Cu2ZrTe3 in P2_1/m, no. 11 by rVV10 => density of electronic states g(E) within roughly 0.4 eV on either side of the Fermi level 0.182 states/eV per atom
Ta5CoRu5Pt in Imm2, no. 44, +6.75% shear strain between [010] and [001] by r2SCAN meta-GGA => density of electronic states g(E) within roughly 0.4 eV on either side of the Fermi level 0.688 states/eV per atom, ΔE vs. the undeformed cell 23.09 meV/atom, τ_shear 7.332 GPa